Computed values

Task: estimate the GFN1-xTB (tight binding) result for Pb₅SeTe₄ (C2/m).
Answer: modulus of rigidity (Hill average) 49.31 GPa, Hill-averaged Young's modulus 126.2 GPa, ν_VRH 0.279, longitudinal sound speed in the polycrystalline material 4.170 km/s, polycrystalline transverse sound velocity 2.308 km/s and Debye temperature derived from elastic moduli 248.7 K